Computed values

Calculations on cyclo[CCCHCHCH] adsorbed on Si-terminated PtSi(011) (axes b < a < c) precovered with 12.7 Pt per nm² (1.58 nm² cell) with rev-vdW-DF2 (remark: the surface itself rearranges; the layer rearranges into a lower form than its reference; the layer is metastable) yield a shortest bond from adsorbate C to surface Pt of 2.00 Å, a longest C-C bond length within the adsorbate of 1.48 Å and a longest C-H bond length within the adsorbate of 1.10 Å.